Simulation summary

Q: What does DFT-PBEsol give for a lead atom occupying a silicon lattice site (5-fold site) in magnesium silicide (Mg5Si3) (I4/mcm) (x_Pb = 8.33%)?
A: The unit cell dimension a is 6.807 Å, the unit-cell edge length c is 13.55 Å, the mean distance between the dopant and the closest atom is 2.668 Å and the ΔV/V (per-atom volumes) is 2.355 %.